* β-Si3N4 (space group P6_3/m), Si(i), q = +3, S = 1/2, approximate Cs symmetry: DD-PBE0 on HSE06 geometries net spin magnetization summed over all N sites 0.42 electrons, net spin magnetization summed over all Si sites 0.58 electrons
* Si2N2O (space group Cmc2_1), P(Si), q = 0, S = 1/2, approximately C1 symmetry: HSE06 (remark: this charge is never the stable one) net spin magnetization summed over all N sites 0.30 electrons, net spin magnetization summed over all O sites 0.19 electrons, net spin magnetization summed over all P sites 0.46 electrons, net spin magnetization summed over all Si sites 0.05 electrons
* Si-I, N(Si)–Zn(Si), q = 0, S = 1/2, approximate Cs symmetry: r2SCAN on HSE06 geometries net spin magnetization summed over all N sites 0.01 electrons, net spin magnetization summed over all Si sites 0.89 electrons, net spin magnetization summed over all Zn sites 0.10 electrons